Simulation summary

At the r2SCAN+U+V (U and V by linear response) level, NiMnCl<sub>4</sub> in #18 (element: Ni) shows a largest moment of an atom by r2SCAN+U+V of 4.53 μB.
At the r2SCAN+U+V (U and V by linear response) level, CrClF<sub>2</sub> in #141 (element: Cr) shows a largest moment of an atom by r2SCAN+U+V of 2.45 μB.
At the r2SCAN+U+V (U and V by linear response) level, NaTiF<sub>4</sub> in #14 (element: Ti) shows a largest moment of an atom by r2SCAN+U+V of 0.70 μB.
According to r2SCAN+U+V (U and V by linear response), CrCl<sub>2</sub> (chromium dichloride) in #58 (element: Cr) has a largest moment of an atom by r2SCAN+U+V of 3.51 μB.
According to r2SCAN+U+V (U and V by linear response), VTcF6 in R-3 (element: V) has a largest moment of an atom by r2SCAN+U+V of 2.26 μB.
According to r2SCAN+U+V (U and V by linear response), KPdCrF<sub>6</sub> in #216 (element: Pd) has a largest moment of an atom by r2SCAN+U+V of 2.48 μB.
At the r2SCAN+U+V (U and V by linear response) level, KCoO<sub>2</sub> in #122 (element: Co) shows a largest moment of an atom by r2SCAN+U+V of 2.85 μB.
At the r2SCAN+U+V (U and V by linear response) level, KNiCrF6 in F-43m (element: Cr) shows a largest moment of an atom by r2SCAN+U+V of 2.45 μB.
According to r2SCAN+U+V (U and V by linear response), MgCoMnF<sub>6</sub> in #102 (element: Mn) has a largest moment of an atom by r2SCAN+U+V of 4.26 μB.
According to r2SCAN+U+V (U and V by linear response), CuNiF<sub>4</sub> in #109 (element: Cu) has a largest moment of an atom by r2SCAN+U+V of 1.77 μB.
At the r2SCAN+U+V (U and V by linear response) level, MgMnFeF<sub>6</sub> in #12 (element: Mn) shows a largest moment of an atom by r2SCAN+U+V of 4.27 μB.
At the r2SCAN+U+V (U and V by linear response) level, Rb<sub>5</sub>Fe<sub>2</sub>O<sub>3</sub>Br<sub>5</sub> in #166 (element: Fe) shows a largest moment of an atom by r2SCAN+U+V of 3.60 μB.
According to r2SCAN+U+V (U and V by linear response), InVF<sub>3</sub> in #221 (element: V) has a largest moment of an atom by r2SCAN+U+V of 2.32 μB.
At the r2SCAN+U+V (U and V by linear response) level, Na3Fe2O6 in C2 (element: Fe) shows a largest moment of an atom by r2SCAN+U+V of 3.43 μB.
At the r2SCAN+U+V (U and V by linear response) level, FeGe<sub>2</sub>S<sub>5</sub> in #20 (element: Fe) shows a largest moment of an atom by r2SCAN+U+V of 3.49 μB.
At the r2SCAN+U+V (U and V by linear response) level, CsNiBr<sub>3</sub> (caesium nickel bromide) in #194 (element: Ni) shows a largest moment of an atom by r2SCAN+U+V of 1.72 μB.